crystal	symmetry	functional	bulk modulus B0 [GPa]
Bi2InSbSTe5	Pm, No. 6	PET-OMAD-S+D3(BJ) (machine-learned potential)	45
Hf6GaBi2	P-62m, No. 189	HSE06	115
Y6Cu4AgAu	I4/mmm, No. 139	r2SCAN	77
Y3Cu2Ag	P4/mmm, No. 123	r2SCAN	74
Ta3NbP4	Imm2, No. 44	PBEsol	212
ScCu2Si	Cmcm	PET-MAD-S 1.6 (machine-learned potential)	124
Li2TlCl3	P-4m2, No. 115	HSE06	24
Ni2Fe2CoPd2	Pm, No. 6	EAM (force field)	157